Computed values

At the DFT-PBEsol level, BaCaMnO4 (I4mm) (on the lattice of BaSrMnO4) shows a largest spin moment on one atom of 2.398 μB.